## fluorinated m-HfO2(001) with 7.6 bridging F/nm², surface O atom (bonded to 2 Hf, and to B of the adsorbate; 0.2 Å below the adsorbate-free surface's top heavy atom) beside reacted B2H6 (rearranged), coverage 0.95 per nm²
r2SCAN+rVV10 results
remark: one of several forms of this termination; the surface is metastable, as it has a lower form; other products may be lower
shortest bond length O-Hf: 2.03 Å
longest bond length O-Hf: 2.06 Å
bond length O-B (to the adsorbate): 1.48 Å